Computed values

an N DB with two Si back bonds near the Si2N2O/(001) Si interface (0.9 Å into the amorphous Si2N2O from interface 1, total charge +1, reaction: among the atoms of N-H + H on an anion, a step that breaks Si-H, Si-Si, Si-H and N-H and forms Si-Si, Si-N and H-H) was studied in DFT-HSE06 (remark: one path at one site in one model; a more direct path may be much lower; an end point may not be fully relaxed; more than one step, with one saddle converged; not checked against measurements), where its back-reaction barrier, E_b,rev equals 0.88 eV.

the gas-phase reaction SiF(CH3)3 → Si(CH2)(CH3)2 + HF was studied in ωB97M(2)//PBE0-D3(BJ) (remark: the same calculation in ωB97M-V missed its lab check on main-group barriers; the saddle lies below the separated products), where its enthalpy of activation at 298 K for a single step equals 341.3 kJ mol⁻¹.

Within HSE06 on r²SCAN geometries, an O atom (bonded to 2 In and 1 Ga; 3.75 Å from the defect) at interstitial H (charge +1; as a hydroxyl; nearest metals In at 2.5 Å, In at 2.5 Å, Zn at 2.6 Å, In at 2.7 Å and In at 2.7 Å) in a-InGaZnO4 at a low density of 4.75 g/cm³ (remark: such values missed their lab check; a learned potential made the glass) is found to have an oxygen-17 quadrupolar coupling C_Q of 5.10 MHz.

the La-for-Hf substitution in a metal-insulator-metal structure of monoclinic HfO2(010) with Mo(110) contacts and 5.6 nm⁻² of excess O (within the monoclinic HfO2 layer, d = 8.0 Å from the electrode's outermost plane, interface 1, 7 O neighbours, 9.4×10¹³ cm^-2) was studied in DFT-r2SCAN (remark: one site in one model), where its equilibrium defect charge state at the electrode's Fermi level equals -1 e, its Bader electron transfer from the defect to the electrode equals -0.39, its lanthanum Bader charge equals 2.14 e and its nearest-neighbour distance of the La atom (La–O) equals 2.24 Å.

the reaction Al(CH3)3* + TaCl5* → Al(CH3)3Cl* + TaCl4* on Al-terminated Al3Ta(110) was studied in harmonic transition-state theory on rev-vdW-DF2 (remark: this method missed its lab check on barriers; the program warned about an electronic state; further bonds break past the saddle), where its common logarithm of the rate constant of the back reaction in s⁻¹ per site, at 300 °C and unit coverages equals 0.4.

Within r²SCAN+rVV10, a substrate-free HfO2 film with a thickness of 8 cation layers, cut parallel to the (011) plane of the polar Pca21 crystal (polar c axis, 3 O adsorbed as peroxide per 37 Å² cell on each surface) (remark: not checked against measurements) is found to have an eff. coordination no., cation layer 1 from the positive-polarization side of 6.9, an eff. coordination no., cation layer 2 from the positive-polarization side of 6.9, an eff. coordination no., cation layer 3 from the positive-polarization side of 6.4, an eff. coordination no., cation layer 4 from the positive-polarization side of 6.5, an eff. coordination no., cation layer 5 from the positive-polarization side of 6.4 and an eff. coordination no., cation layer 6 from the positive-polarization side of 6.4.

An In atom (bonded to 5 O at 2.06 to 2.28 Å) in amorphous indium-gallium oxide (3:1 In:Ga) (quenched, defect-free, sample ID 3) was studied in HSE06 on r²SCAN geometries (remark: such values missed their lab check, which had only other elements; a learned potential made the glass), where its ¹¹⁵In quadrupolar coupling constant C_Q equals -246 MHz.

the gas-phase reaction TeBr2 + NH3 → TeBr(NH2) + HBr was studied in PBE0-D3(BJ) (remark: not checked against measurements), where its reaction enthalpy at 298 K equals 59.1 kJ mol⁻¹ and its reaction entropy at 298 K and 1 bar equals -2 J/(mol K).

Within r²SCAN ΔSCF, an O atom (neighbours Ga at 1.81 Å (which has 4 O), Ga at 1.84 Å (4 O), Zn at 2.04 Å (4 O)) in amorphous gallium-zinc oxide (2:1 Ga:Zn) (quenched, defect-free, sample ID 1) (remark: not checked against measurements; a learned potential made the glass) is found to have a ΔE_B(O 1s) with respect to the pristine-film O average of 0.09 eV.

Within DFT-r2SCAN, the Zn_{Al}–C_{Al} complex in alpha-Al2O3 (space group R-3c, #167) (charge 0, atom: C with 3 O at 1.28 to 1.32 Å, part of the defect) is found to have a net Bader charge on C in the ground state of 2.35 e.

Within DFT-PBEsol, wz-GaN ((0001) film, +2% epitaxial strain) (remark: not checked against measurements) is found to have an open-circuit longitudinal sound velocity along the c axis of 7.70 km s⁻¹.

BW2 (space group I4/mcm, #140) was studied in optB88-vdW//rev-vdW-DF2 (remark: not checked against measurements), where its harmonic formation enthalpy at 298 K equals -0.230 eV/atom.

The band of the Si-H stretch of SiH bonded to three Si (one mode per cell) at the reacting site after the step Si2H6(g) → Si2H5* + H* (at the two atoms of one dimer (bare Si and bare Si)) on otherwise H-terminated Si(001)-2×1 (2.4 nm² supercell) was studied in DFT-PBEsol (remark: the product may have lower forms), where its mean bond length ⟨r⟩ of the stretching bonds equals 1.507 Å.

The reaction OH* + Hacac → acac* + H2O (Hacac = acetylacetone (enol)) on amorphous SiO2 with 4.1×10¹⁴ OH/cm² (1.45 nm² surface unit cell) was studied in HSE06-D3(BJ)//r²SCAN+rVV10 (remark: r2SCAN+rVV10 missed its lab check on barriers; a higher saddle may lie on the way; one patch of a glass that a learned potential made; the slab has a lower form), where its energy barrier with respect to the adsorbed state equals 1.45 eV and its apparent activation energy relative to the separated reactants equals 0.27 eV.

A Cl atom (bonded to 2 Zr of the surface) of reacted SiH2Cl2 (split into ClH2Si (on O and Zr) and Cl (on Zr)) on bare monoclinic ZrO2(-111) (coverage 0.75 per nm²) was studied in r²SCAN on r²SCAN+rVV10 geometries (remark: other products may be lower), where its net Bader charge of the chlorine atom in the ground state equals -0.73 e, its Cl Bader charge (core-hole state, incl. hole charge) equals 0.00 e and its number of electrons gained by the adsorbate on core-hole formation from Bader analysis, which overestimates the charge transfer equals 0.23.

Within LAK ΔSCF on r²SCAN geometries, an O atom (of a hydroxyl; neighbours Zn at 1.97 Å (which has 4 O), In at 2.28 Å (6 O), In at 2.45 Å (6 O); H at 0.992 Å; 0.99 Å from the defect) at interstitial H (charge -1; as a hydroxyl; nearest metals In at 2.6 Å, Zn at 2.6 Å, In at 2.7 Å, In at 2.8 Å and Zn at 2.9 Å) in amorphous In-Ga-Zn oxide (In:Ga:Zn = 10:1:1) (remark: a learned potential made the glass; it may ionize in a larger cell; metals trap two of the electrons, and in HSE06 such forms are almost never as stable as charge +1; without the cell's charged background, about 0.2 eV higher per unit of positive charge) is found to have a ΔE_B(O 1s) with respect to the pristine-film O average of 1.54 eV.